Ta3NbW2C3 [P3m1] by r²SCAN+rVV10 → density of states within about 0.2 eV of the Fermi energy 0.316 states/eV per atom
Pd3In2 [I4/mmm], on the lattice of Pd3Al2 by SCAN+rVV10 → density of states within about 0.2 eV of the Fermi energy 0.300 states/eV per atom
L12 Pt$_3$Cd by r²SCAN+SOC → density of states within about 0.2 eV of the Fermi energy 0.876 states/eV per atom, average band velocity magnitude at E$_F$ 3.929 10⁵ m/s
tetragonal PdCu [P4/mmm], at the lattice parameters of AuCu by AM05 → density of states within about 0.2 eV of the Fermi energy 0.666 states/eV per atom, average band velocity magnitude at E$_F$ 4.755 10⁵ m/s
tetragonal CaTaIr [P4/nmm] by PBEsol → density of states within about 0.2 eV of the Fermi energy 0.672 states/eV per atom, VRH shear modulus G 37.86 GPa, Young's modulus (Voigt–Reuss–Hill average) 99.48 GPa, single-crystal elastic constant C11 182.5 GPa, single-crystal elastic constant C12 78.91 GPa, single-crystal elastic constant C13 58.46 GPa
rhombohedral Ir$_2$Cu$_2$Ni [R-3m] by r²SCAN+rVV10 → density of states within about 0.2 eV of the Fermi energy 0.839 states/eV per atom, degree of spin polarisation around E$_F$ -19.81 %, largest local magnetic moment (spin contribution) 0.555 Bohr magnetons
tetragonal WCu$_2$Ni [I4/mmm] by r²SCAN → density of states within about 0.2 eV of the Fermi energy 0.601 states/eV per atom, average band velocity magnitude at E$_F$ 2.920 10⁵ m/s
Ca2ZnCd3Ga2Al2 [C2], +0.75% shear strain between [001] and [010] by HSE06 → density of states within about 0.2 eV of the Fermi energy 0.265 states/eV per atom, ΔE vs. the undeformed cell 0.122 meV atom⁻¹, shear stress σ$_s$ 0.239 GPa